Simulation summary

Si: the Si(001) surface with 2 Br and 1 H added, and 2 Si removed, structure d202ae / PBEsol / energy from the start 0.21 eV